First-principles data

With HSE06 on r2SCAN geometries, we obtain for an In atom (neighbours O at 2.04, 2.05, 2.11, 2.20 and 2.36 Å; nearest metal Zn at 3.06 Å; 4.36 Å from the defect) at interstitial H (charge 0; as H on metal; nearest metals Zn at 1.8 Å, In at 2.1 Å, In at 2.7 Å, Ga at 3.2 Å and In at 3.5 Å) in amorphous InGaZnO4 (cooled at 270 K/ps) (remark: a learned potential made the glass; the structure isn't a minimum in HSE06; this form is never the stable one in HSE06) a spin-up minus spin-down s-electron count in the atomic PAW sphere of -0.001 electrons, a spin-up minus spin-down p occupancy of the atom's PAW sphere of 0.000 electrons and a d contribution to the atomic spin moment inside the PAW sphere of 0.000 electrons.